First-principles data

formula	case	functional	remark	avg. bond length (stretching bonds) [angstrom]
hydroxylated α-cristobalite SiO2(101) (single silanols, 4.9 OH/nm²)	band of the Si-O stretch of OH bonded to Si (mixed with the bend of OH bonded to Si; motion of the slab's own bonds; 6 modes per cell) at the reacting site after the step O-SiMe3* + [AlMe2(OiPr)]2 → O-Al2Me3(OiPr)2* + SiMe4 (earlier: SiMe3(NMe2) binds at O-H and loses NMe2 as HNMe2), supercell cross-section 1.6 nm²	rev-vdW-DF2	the product may have lower forms	1.642